Calculated properties

crystal; symmetry; system; theory; remark; maximum zone-center phonon frequency (no LO-TO splitting) [cm⁻¹]
BaGeAs2O8; C2/m, No. 12; biaxially strained by -1% in the (001) plane; DFT-HSE06; without LO-TO splitting; 969
intermetallic MgHfZn; I4mm, No. 107; -; DFT-HSE06; without LO-TO splitting; 228
iron tantalum fluoride FeTaF6; Fm-3m, No. 225; +2% uniaxial deformation along [001]; DFT-r2SCAN; "doubtful: the run may have ended in a false, metastable or unconverged electronic or spin state; without LO-TO splitting"; 575
intermetallic BaCdSn; P63/mmc, No. 194; -; PET-OMAD-S (machine-learned potential); without LO-TO splitting; 151
lead zirconium oxide Pb4Zr3O10; I4/mmm, No. 139; -; DFT-HSE06; without LO-TO splitting; 739
GaAl3In2As4P2; Cm, No. 8; pressure: 2 GPa; PET-OMat-S+D3(BJ) (machine-learned potential); without LO-TO splitting; 404
strontium aluminum niobate; Fm-3m, No. 225; +1.5% uniaxial deformation along [111]; DFT-r2SCAN; without LO-TO splitting; 839
intermetallic VGaFe2; P4/mmm, No. 123; in the VGaRu2 lattice; DFT-r2SCAN; "doubtful; without LO-TO splitting"; 261